Computed values

According to optB88-vdW, AlB5Sb6 in Amm2 (remark: doubtful: it relaxed to a cell whose proportions differ from the given one's by over 8%) has a formation energy from the elements of 0.82 eV per atom.
According to WC, Hf2 Mo1 Si8 W1 in C222 (remark: doubtful: it includes the strain energy of another functional's geometry) has a formation energy from the elements of -0.46 eV per atom.